formula  space group  theory  calculated bandgap [eV]
ordered PbHg0.5Zn1.5Te3  P3m1, no. 156  optB86b-vdW  0.27